First-principles data

chalcopyrite AgAlSe2 (I-42d), -0.5% uniaxial strain along [001]
functional: HSE03
E<sub>onset</sub> (α = 10 μm⁻¹): 3.602 eV
optical reflectance for 589 nm light: 20.53 %
589 nm refractive index: 2.657
589 nm extinction coefficient: 0.010
193 nm refractive index: 2.370
193 nm extinction coefficient: 1.474
experiment: unstrained AgAlSe2 (chalcopyrite, I-42d): refractive index 2.47

Y<sub>2</sub>ZnSnO<sub>6</sub> (C2/m), at p = 2.5 GPa
functional: GGA-PBEsol
E<sub>onset</sub> (α = 10 μm⁻¹): 4.393 eV
optical reflectance for 589 nm light: 14.57 %
589 nm refractive index: 2.234
589 nm extinction coefficient: 0.000
193 nm refractive index: 2.734
193 nm extinction coefficient: 1.070

Bi<sub>2</sub>TeO<sub>6</sub> (Aea2)
functional: TASK
E<sub>onset</sub> (α = 10 μm⁻¹): 4.122 eV
optical reflectance for 589 nm light: 14.26 %
589 nm refractive index: 2.214
589 nm extinction coefficient: 0.000
193 nm refractive index: 2.688
193 nm extinction coefficient: 1.005

Pb<sub>3</sub>MgS<sub>4</sub> (Cmmm)
functional: PBE0
E<sub>onset</sub> (α = 10 μm⁻¹): 2.800 eV
optical reflectance for 589 nm light: 30.73 %
589 nm refractive index: 3.479
589 nm extinction coefficient: 0.164
193 nm refractive index: 1.163
193 nm extinction coefficient: 2.451

Li3AsO4 (P-43n), +1.5% biaxial strain in the (001) plane
functional: PBE0-1/3
E<sub>onset</sub> (α = 10 μm⁻¹): 8.318 eV
optical reflectance for 589 nm light: 5.268 %
589 nm refractive index: 1.596
589 nm extinction coefficient: 0.000
193 nm refractive index: 1.740
193 nm extinction coefficient: 0.000

Rb<sub>2</sub>SnH<sub>5</sub>F (I4mm), +0.75% strain applied along the [100] axis
functional: DD-r2SCANH
E<sub>onset</sub> (α = 10 μm⁻¹): 7.000 eV
optical reflectance for 589 nm light: 5.365 %
589 nm refractive index: 1.603
589 nm extinction coefficient: 0.000
193 nm refractive index: 1.911
193 nm extinction coefficient: 0.064

AgGaSeSO<sub>8</sub> (C2/m), C2/m atomic arrangement with 100% mixed pairs
functional: B1WC
E<sub>onset</sub> (α = 10 μm⁻¹): 6.044 eV
optical reflectance for 589 nm light: 7.392 %
589 nm refractive index: 1.747
589 nm extinction coefficient: 0.000
193 nm refractive index: 2.016
193 nm extinction coefficient: 0.187

TlAlW2O8 (P-3m1)
functional: HSE
E<sub>onset</sub> (α = 10 μm⁻¹): 6.408 eV
optical reflectance for 589 nm light: 8.398 %
589 nm refractive index: 1.816
589 nm extinction coefficient: 0.000
193 nm refractive index: 2.820

Ruddlesden-Popper Ba2SnO4 (I4/mmm), +2% uniaxial strain along [110]
functional: GGA-PBEsol
E<sub>onset</sub> (α = 10 μm⁻¹): 3.943 eV
optical reflectance for 589 nm light: 14.39 %
589 nm refractive index: 2.222
589 nm extinction coefficient: 0.000
193 nm refractive index: 2.254
193 nm extinction coefficient: 1.071

BaCaAl4Se4Te4 (C222)
functional: GW (G₀W₀@HSE06)
E<sub>onset</sub> (α = 10 μm⁻¹): 4.380 eV
optical reflectance for 589 nm light: 16.87 %
589 nm refractive index: 2.394
589 nm extinction coefficient: 0.000
193 nm refractive index: 2.700
193 nm extinction coefficient: 2.159

NiAs-type baria (P6<sub>3</sub>/mmc), under biaxial strain of -0.8% in the (11-20) plane
functional: GW (G₀W₀@PBEsol)
E<sub>onset</sub> (α = 10 μm⁻¹): 4.883 eV
optical reflectance for 589 nm light: 11.84 %
589 nm refractive index: 2.049
589 nm extinction coefficient: 0.000
193 nm refractive index: 2.301
193 nm extinction coefficient: 0.785
experiment: unstrained BaO (Fm-3m): refractive index 1.98 (at 589 nm, made by fusion)

CaPbP2O8 (C2/c)
functional: r²SCAN
E<sub>onset</sub> (α = 10 μm⁻¹): 2.978 eV
optical reflectance for 589 nm light: 11.44 %
589 nm refractive index: 2.022
589 nm extinction coefficient: 0.012
193 nm refractive index: 1.560
193 nm extinction coefficient: 0.165

ordered TiRhAs<sub>0.25</sub>P<sub>0.75</sub> (P-43m)
functional: SOGGA
E<sub>onset</sub> (α = 10 μm⁻¹): 2.063 eV
optical reflectance for 589 nm light: 54.87 %
589 nm refractive index: 6.643
589 nm extinction coefficient: 0.675
193 nm refractive index: 1.803
193 nm extinction coefficient: 2.489

AlBiO<sub>3</sub> (C2/m), under biaxial strain of +1% in the (001) plane
functional: r²SCAN
E<sub>onset</sub> (α = 10 μm⁻¹): 3.753 eV
optical reflectance for 589 nm light: 16.33 %
589 nm refractive index: 2.356
589 nm extinction coefficient: 0.000
193 nm refractive index: 2.027
193 nm extinction coefficient: 1.377

RbBaP (F-43m)
functional: r²SCAN
E<sub>onset</sub> (α = 10 μm⁻¹): 2.159 eV
optical reflectance for 589 nm light: 28.38 %
589 nm refractive index: 3.229
589 nm extinction coefficient: 0.384
193 nm refractive index: 1.727
193 nm extinction coefficient: 1.436

La<sub>2</sub>LuAlO<sub>6</sub> (I4/m)
functional: HSE
E<sub>onset</sub> (α = 10 μm⁻¹): 6.602 eV
optical reflectance for 589 nm light: 11.58 %
589 nm refractive index: 2.032
589 nm extinction coefficient: 0.000
193 nm refractive index: 2.663
193 nm extinction coefficient: 0.114

TeSe<sub>3</sub>O<sub>8</sub> (Pm), +2% strain applied along the [010] axis
functional: HSE06+D3(BJ)
E<sub>onset</sub> (α = 10 μm⁻¹): 5.137 eV
optical reflectance for 589 nm light: 12.35 %
589 nm refractive index: 2.084
589 nm extinction coefficient: 0.000
193 nm refractive index: 2.473
193 nm extinction coefficient: 1.271

NaZrPO<sub>5</sub> (C2/c), under biaxial strain of +1.2% in the (001) plane
functional: HSE
E<sub>onset</sub> (α = 10 μm⁻¹): 6.385 eV
optical reflectance for 589 nm light: 7.119 %
589 nm refractive index: 1.728
589 nm extinction coefficient: 0.000
193 nm refractive index: 2.405
193 nm extinction coefficient: 0.185

Ge<sub>3</sub>Cl<sub>2</sub>Br<sub>4</sub> (P-3m1)
functional: HSE
E<sub>onset</sub> (α = 10 μm⁻¹): 3.914 eV
optical reflectance for 589 nm light: 18.24 %
589 nm refractive index: 2.491
589 nm extinction coefficient: 0.000
193 nm refractive index: 2.152
193 nm extinction coefficient: 2.140

LiBa4Bi3O12 (Im-3m)
functional: r²SCAN
E<sub>onset</sub> (α = 10 μm⁻¹): 2.706 eV
optical reflectance for 589 nm light: 17.06 %
589 nm refractive index: 2.370
589 nm extinction coefficient: 0.270
193 nm refractive index: 2.186
193 nm extinction coefficient: 0.831

InSbSSe2 (P3m1), +0.5% uniaxial strain along [11-20]
functional: r2SCAN+rVV10
E<sub>onset</sub> (α = 10 μm⁻¹): 1.753 eV
optical reflectance for 589 nm light: 48.25 %
589 nm refractive index: 4.605
589 nm extinction coefficient: 2.044
193 nm refractive index: 1.085
193 nm extinction coefficient: 1.619

InNbO<sub>4</sub> (indium orthoniobate) (P2/c), +1% strain applied along the [010] axis
functional: GW (G₀W₀@HSE06)
E<sub>onset</sub> (α = 10 μm⁻¹): 5.609 eV
optical reflectance for 589 nm light: 12.81 %
589 nm refractive index: 2.115
589 nm extinction coefficient: 0.000
193 nm refractive index: 3.122
193 nm extinction coefficient: 1.169

YScCO (P6<sub>3</sub>mc), at the lattice parameters of YAlCO
functional: HSE
E<sub>onset</sub> (α = 10 μm⁻¹): 2.706 eV
optical reflectance for 589 nm light: 25.08 %
589 nm refractive index: 3.006
589 nm extinction coefficient: 0.000
193 nm refractive index: 2.096
193 nm extinction coefficient: 0.746

Ba<sub>3</sub>SnO<sub>4</sub> (Amm2)
functional: HSE
E<sub>onset</sub> (α = 10 μm⁻¹): 3.557 eV
optical reflectance for 589 nm light: 13.26 %
589 nm refractive index: 2.146
589 nm extinction coefficient: 0.000
193 nm refractive index: 2.000
193 nm extinction coefficient: 0.707